Simulation summary

cleavage of the ZrO(OH)–OH bond in gas-phase ZrO(OH)2 by CCSD(T)//ωB97X-D3(BJ) (remark: not checked against measurements) → bond dissociation energy (BDE) at 0 K 5.27 eV
the gas-phase dissociation nBuSH → nPr + CH2SH, parent molecule: 1-butanethiol by ωB97M-V//ωB97X-D3(BJ) (remark: not checked against measurements) → bond dissociation energy (BDE) at 0 K 3.49 eV
gas-phase dissociation MoCl5(NHMe2) → MoCl5 + HNMe2 by B2GP-PLYP-D3(BJ)//ωB97X-D3(BJ) (remark: not checked against measurements) → bond dissociation energy (BDE) at 0 K 1.27 eV
splitting of a free FeCl2 molecule into neutral FeCl and Cl fragments by B2GP-PLYP-D3(BJ)//ωB97X-D3(BJ) (remark: not checked against measurements; a ground state's spin is unsure) → bond dissociation energy (BDE) at 0 K 4.61 eV
the gas-phase dissociation GeF(OH)3 → GeF(OH)2 + OH by CCSD(T)//ωB97X-D3(BJ) (remark: not checked against measurements) → bond dissociation energy (BDE) at 0 K 4.59 eV
the gas-phase dissociation AgCl(PH3) → AgCl + PH3 by CCSD(T)//ωB97X-D3(BJ) (remark: not checked against measurements) → bond dissociation energy (BDE) at 0 K 1.37 eV
gas-phase dissociation InMe2(NiPr2) → InMe2 + NiPr2 by r²SCAN-D4//ωB97X-D3(BJ) (remark: not checked against measurements) → bond dissociation energy (BDE) at 0 K 2.38 eV
splitting of a free SiCl2(CO) molecule into neutral SiCl(CO) and Cl fragments by ωB97M-V//ωB97X-D3(BJ) (remark: not checked against measurements) → bond dissociation energy (BDE) at 0 K 3.93 eV